Computed values

We ran transition-state theory on optB88-vdW//r2SCAN+rVV10 on the reaction [O]* + MoO2(acac)2 → acac* + [O]MoO2(acac) (MoO2(acac)2 = bis(acetylacetonato)dioxomolybdenum) at a full inhibitor layer of acetic acid (bound by AcOH → C2H3O* + O* + ½ H2; 3.9 per nm²) on bare (110) face of molybdenum (lateral cell area 1.54 nm², under 10 Pa of gas) (remark: not checked against measurements; no saddle was found; the products lie above the transition state; with estimated vibrations) and found that its log10 of the net rate per site in s⁻¹, ignoring competing reactions (150 °C) is -44.3, its log10 of the net rate per site in s⁻¹, ignoring competing reactions (250 °C) is -31.8 and its log10 of the net rate per site in s⁻¹, ignoring competing reactions (350 °C) is -23.3. When gaseous ZrCl2(NH2) (name: amidodichlorozirconium) is calculated with ωB97M-V//ωB97X-D3(BJ), the Zr 4d share of the orbital emptied by vertical ionization is 69 %, the Zr 5s share of the orbital emptied by vertical ionization is 26 % and the root-mean-square radius of the orbital emptied by vertical ionization is 1.6 Å. When [ReO3F(H2O)2](aq) + HF(aq) = [ReO2F2(OH)(H2O)](aq) + H2O is calculated with DLPNO-CCSD(T)/CBS//B3LYP-D4 plus ωB97M-V/SMD solvation with no outer waters (remark: not checked against measurements, and ωB97M-V/SMD's mean absolute error on binding constants is 8.1 log units), the log10 of the equilibrium constant at 25 °C is -5.1. We ran HSE06 hybrid DFT on a nitrogen interstitial in monoclinic zirconia (space group P21/c, No. 14) (charge -2, spin 1/2, about C1 symmetry, nucleus: N with 3 Zr at 2.12 to 2.18 Å and 2 O at 2.20 to 2.42 Å, part of the defect and with the most spin) (remark: this charge is never the stable one) and found that its principal ¹⁴N hyperfine value (smallest in size) is -13.8 MHz, its principal ¹⁴N hyperfine value (middle in size) is -14.7 MHz, its principal ¹⁴N hyperfine value (largest in size) is 89.4 MHz and its core-polarization part of the isotropic ¹⁴N hyperfine coupling is -36.2 MHz. When a cadmium-for-silicon substitution in zinc-blende Si0.5Ge0.5 (alloy with ordered site occupancy, spin-only moment 1 μ_B at charge state -1, 0 μ_B at charge state -2) is calculated with HISS (remark: such values missed their lab check), the vertical emission energy if radiative (electron capture at charge -1) is 0.47 eV, the vertical photoionization energy (electron release from charge -2) is 0.80 eV, the vertical emission energy if radiative (hole capture at charge -2) is 0.55 eV and the vertical photoionization energy (hole release from charge -1) is 0.88 eV. When a silicon-for-yttrium substitution in YAG (YAG) is calculated with DD-RSH-CAM (remark: this method missed its lab check), the highest stable charge is 1 e and the lowest stable charge is -1 e. We ran rev-vdW-DF2 on the elementary step cyclo[C(C(C)(CH3))CHCHC(CH2)CHCH]* -> cyclo[C(C(C)(CH2))CHCHC(CH2)CHCH]* + H* on the Ru(0001) surface and found that its C-H distance in the transition state (breaking bond) is 1.59 Å, its magnitude of the transition state's imaginary frequency (rigid slab) is 975 cm-1, its net Bader charge on the adsorbate in the transition state is -1.04 e and its zero-point correction to the forward barrier is -0.15 eV. When the threading dislocation of pure edge character (Burgers vector a) in aluminum nitride (space group P63mc, No. 186) (Burgers vector 1/3⟨11-20⟩, line along [0001], glide plane (1-100), core structure: 5/7 ring, dipole array with cores 18 Å apart) is calculated with r2SCAN meta-GGA (remark: not checked against measurements), the line energy (core and elastic parts) is 2.989 eV/Å, the prelogarithmic elastic factor is 0.867 eV/Å and the excess volume per unit length is 2.0 Å³/Å. When the fragmentation of gaseous GeCl(NH2) into GeCl and NH2⁻ upon electron capture is calculated with ωB97M-V//ωB97X-D3(BJ) (remark: not checked against measurements), the thermochemical threshold energy at 0 K is 3.08 eV. When the reaction [C2H3O2]* + AlMe2(OiPr) → Me* + [C2H3O2]AlMe(OiPr)* (AlMe2(OiPr) = isopropoxodimethylaluminium) at a full inhibitor layer of acetic acid (bound by AcOH + OH* → C2H3O2* + H2O; 5.4 per nm²) on a-Al2O3 with a surface OH coverage of 7.2 per nm² (lateral cell area 1.11 nm², under 10 Pa of gas) is calculated with transition-state theory on optB88-vdW//r2SCAN+rVV10 (remark: not checked against measurements; one patch of a glass that a learned potential made; the product can fall back, so it assumes a further step that takes 1 s; the reference layer relaxed to a lower form; the slab has a lower form; with estimated vibrations), the log10 of the net rate per site in s⁻¹, ignoring competing reactions (150 °C) is -21.7, the log10 of the net rate per site in s⁻¹, ignoring competing reactions (250 °C) is -21.1 and the log10 of the net rate per site in s⁻¹, ignoring competing reactions (350 °C) is -20.7. We ran HSE06 hybrid DFT on a silicon-for-sulfur substitution in 2H-molybdenum disulfide (atoms exchanged with reservoirs of the pure elements) (remark: not converged with the cell's size; not checked against measurements) and found that its formation energy with Fermi level at valence band top (charge 0) is 3.34 eV. We ran harmonic transition-state theory on RPBE//rev-vdW-DF2 on the reaction RuCl2(CO)3* + Al* → RuCl(CO)3* + AlCl* on Al-terminated RuAl(100) and found that its log10 of the backward rate constant in s⁻¹ (300 °C, per site at unit coverages) is 8.0. We ran ωB97M-V//r2SCAN+rVV10 on bis(ethylcyclopentadienyl)ruthenium adsorbed on a full inhibitor layer of 1,2,4-triazole (bound by triazole + NH2* → C2H2N3* + NH3; 3.4 per nm²), less one molecule per cell, on amorphous Si3N4 with 4.3 NH2 and 4.3 NH per nm² (1.16 nm² cell) (remark: not checked against measurements; one patch of a glass that a learned potential made; the slab has a lower form) and found that its molecular adsorption energy (negative if bound) is -1.32 eV. We ran ωB97M-V//ωB97X-D3(BJ) on the gas-phase dissociative ionization e⁻ + BrCl → Br⁺ + Cl + 2 e⁻ (remark: not checked against measurements) and found that its thermochemical threshold energy at 0 K is 13.87 eV. When the Mo_Cu + C_i defect complex in copper (space group Fm-3m, No. 225) (supercell of 108 sites, pair distance 4.09 Å, 1 shared host neighbour, C with 6 neighbouring Cu) is calculated with r2SCAN meta-GGA (remark: not checked against measurements), the binding energy (positive if they attract) is 0.033 eV. When the reaction Si2H6* → SiH3SiH2* + H* on Si-terminated tetragonal MoSi2(112) precovered with 4.0 N(CH3)2 per nm² (1.24 nm² cell) is calculated with rev-vdW-DF2 (remark: the barrier may be too high, as the path starts above the reactants' lowest state; the saddle is mainly another motion than the bond's breaking), the Si-H distance in the transition state (breaking bond) is 1.53 Å, the magnitude of the transition state's imaginary frequency (rigid slab) is 109 cm-1, the net Bader charge on the adsorbate in the transition state is -0.05 e and the zero-point correction to the forward barrier is 0.00 eV. When a Zn atom (bonded to 4 O; 2.68 Å from the defect) at interstitial H (charge +1; as a hydroxyl; nearest metals Zn at 2.5 Å, Zn at 2.5 Å, In at 2.7 Å, Zn at 2.7 Å and In at 3.0 Å) in amorphous 2:1:3 indium-gallium-zinc oxide is calculated with LAK on r2SCAN geometries (remark: such values missed their lab check; a learned potential made the glass), the quadrupole coupling C_Q of ⁶⁷Zn is -13.8 MHz. We ran GGA-PBEsol on the tetragonal P42/nmc phase of Hf0.5Zr0.5O2 with Sc on 6.25% of the cation sublattice, 1.56% of O sites vacant for charge compensation and a further 1.56% vacant without compensation (fully relaxed Hf15Zr15Sc2O62 supercell, one special quasi-random structure) (remark: the same calculation in r2SCAN+rVV10 missed its lab check) and found that its energy relative to the polar Pca21 phase is 24.6 meV per formula unit. We ran r2SCAN+rVV10 on rutile TiO2 ((111) film strained 50% of the way to the lattice of WO2, space group C2/c, the ideal rutile cell's axes a ≤ b) (remark: not checked against measurements) and found that its lattice constant a is 4.664 Å, its lattice constant b is 4.664 Å, its lattice constant c is 2.936 Å, its volume per formula unit is 31.91 Å³ and its largest deviation of a cell angle from 90° is 1.8 degrees. When the reaction Si-CH3 + HCl → Si-Cl + CH4 of one molecule with one Si-CH3 bond in hydrogenated amorphous silicon-carbon alloy (a-SiC:H) with 42 at.% H (model composition Si40C44H60) (at one 1.89 Å bond picked for a low product, with the attacked Si bonded to 4 C, and the leaving C to 3 H and 1 Si at angles of 104°, 109° and 122° to the bond) is calculated with PBE0-D3(BJ) on r2SCAN+rVV10 geometries (remark: barely checked against measurements; the glass is a bond-switching model; probably about 0.2 eV too low, to judge by coupled cluster on molecules; the highest of 2 saddles), the transition-state energy (relative to the free gas and the empty glass) is 1.34 eV and the activation barrier (from the molecule's lowest state beside the bond) is 1.69 eV. When gaseous SbH2(NHMe)⁺ (doublet, cation of: dihydrido(methylamido)antimony) is calculated with ωB97X-D3(BJ), the Hirshfeld charge on the Sb atom is 0.57 e, the Hirshfeld charge on each lone H on the central Sb is 0.00 e, the Hirshfeld charge on the methylamido ligand is 0.43 e, the Hirshfeld spin population on the Sb atom is 0.12, the Hirshfeld spin population on each lone H on the central Sb is 0.03 and the Hirshfeld spin population on the methylamido ligand is 0.82. We ran scalar-relativistic CCSD(T) on a free pair of neutral potassium and gold atoms (zero of energy at infinitely separated atoms, lowest electronic state obtained) (remark: not checked against measurements) and found that its interaction energy (1 Å apart) is 155.7 eV, its interaction energy (1.1 Å apart) is 100.6 eV, its interaction energy (1.2 Å apart) is 65.76 eV, its interaction energy (1.3 Å apart) is 43.16 eV, its interaction energy (1.4 Å apart) is 28.28 eV and its interaction energy (1.5 Å apart) is 18.44 eV. When a magnesium-for-indium substitution in indium gallium zinc oxide (space group R3m, No. 160) (ordered cell, q = -1, no phonon-electron scattering, n_def = 1e20 cm⁻³, isotropic average) is calculated with HSE06 (partly with r2SCAN force constants) + T-matrix and Boltzmann transport (remark: the same calculation in r2SCAN missed its lab check on dopants that give free carriers; the defect's scattering is probably a little low; the real, disordered material conducts heat much less well; probably a little high, from the phonon mesh), the reduction of the lattice thermal conductivity at 300 K is 8.2 % and the added thermal resistivity at 300 K is 3.5 m K/kW. We ran transition-state theory on r2SCAN+rVV10 (no better than guessing on published processes) on the initial uptake of bis(acetylacetonato)dioxomolybdenum with no inhibitor on amorphous MoO3 with 4.1 OH per nm² (a model of molybdenum's native oxide) versus amorphous Si3N4 with 4.3 NH2 and 4.3 NH per nm² (10 Pa precursor partial pressure) (remark: this method missed its lab check on sticking probabilities; first steps on ideal surfaces, not a film's selectivity; one patch of a glass that a learned potential made; the slab has a lower form; this approach missed its lab check on selectivity; uptake on Si3N4 may be too low; uptake on oxidised Mo is rough) and found that its log10 of the uptake rate on oxidised Mo over that on Si3N4 (150 °C) is 1.2. When a complex of a nitrogen-for-oxygen substitution and a germanium-for-silicon substitution in quartz (silica) (space group P3221, No. 154) (charge 0, spin 1/2, about C1 symmetry, nucleus: O with 1 Si at 1.61 Å and 1 Ge at 1.73 Å, 2.84 Å from the atom with the most spin) is calculated with r2SCAN on HSE06 geometries (remark: in a test radical the isotropic part was over 25% off the all-electron value), the isotropic ¹⁷O hyperfine coupling a is -9.54 MHz and the axial ¹⁷O hyperfine coupling b (A∥ = a + 2b) is -4.09 MHz. When an In atom (bonded to 6 O; to 7 O without the defect; 2.89 Å from the defect) at interstitial H (charge -1; as a hydroxyl; nearest metals In at 2.4 Å, In at 2.5 Å, Ga at 2.8 Å, In at 2.9 Å and In at 3.0 Å) in amorphous In-Ga mixed oxide with a molar In-to-Ga ratio of 1:1 is calculated with r2SCAN meta-GGA (remark: not checked against measurements; a learned potential made the glass; it may ionize in a larger cell; metals trap two of the electrons, and in HSE06 such forms are almost never as stable as charge +1; includes a lasting rearrangement of the glass; without the cell's charged background, about 0.2 eV higher per unit of positive charge; with the core hole its sign may differ), the initial-state In 1s binding-energy shift (relative to its element's mean in the defect-free film) is 0.27 eV and the initial-state In 1s binding-energy shift (relative to the same atom without the defect) is 0.05 eV. We ran ωB97M-V/C-PCM//B3LYP-D4 on the oxidation of SiH2(GeH3)–GeH3 (SiGe model cluster) at the Si–Ge bond by CH3COOOH(aq) (oxidation in a single elementary step, 1 molar etchant, 3 more waters included explicitly) (remark: this method missed its lab check; the change with temperature is unreliable; ωB97M-V's barriers for Ge and SiGe are far above those from measured etch rates) and found that its log10 of the Eyring rate per bond in s⁻¹ (80 °C, 1 mol/L of etchant) is -8.7. When wurtzite AlN with Nd on 4.17% of the cation sites (stress-free, one quasi-random Al46Nd2N48 cell, single domain) is calculated with r2SCAN+rVV10, the clamped-ion piezoelectric constant e33 is -0.47 C/m², the internal-strain part of the piezoelectric constant e33 is 1.99 C/m² and the clamped-ion elastic constant C33 is 454 GPa. When GaN (P63mc) with Be on 1.39% of the Ga sites (6.1×10²⁰ cm⁻³) (periodic array of neutral dopants, at the undoped r2SCAN lattice, no spin-orbit coupling) is calculated with TASK on r2SCAN geometries (remark: the same calculation in HSE06 missed its lab check), the optical effective mass along c (undoped host with as many holes in rigid bands) is 1.47 m_e and the optical effective mass perpendicular to c (undoped host with as many holes in rigid bands) is 1.41 m_e. When the aqueous reaction H2O2 + Si(OH)3(OSiF(OH)2) → SiF(OH)2(OOH) + Si(OH)4 (undissociated molecules at 1 mol/L in pure water, no explicit solvent) is calculated with LC-ωPBE-D3(BJ)/SMD//B3LYP-D4 (remark: checked against only a few measurements), the Gibbs energy of reaction at 25 °C is 36.5 kJ/mol. When a free pair of neutral mercury and bismuth atoms (lowest-energy electronic solution found, classical scattering integral over the repulsive part of the pair potential, Hg impact on Bi at rest, energy as E_lab) is calculated with scalar-relativistic r2SCAN (remark: not checked against measurements), the nuclear stopping cross section (at 196 eV) is 620 eV Å², the nuclear stopping cross section (at 588 eV) is 1250 eV Å², the nuclear stopping cross section (at 1960 eV) is 2460 eV Å² and the nuclear stopping cross section (at 5880 eV) is 4240 eV Å². When gaseous BaI2 (name: barium diiodide) is calculated with ωB97M-V//ωB97X-D3(BJ), the I 5p share of the orbital emptied by vertical ionization is 96 % and the root-mean-square radius of the orbital emptied by vertical ionization is 3.1 Å.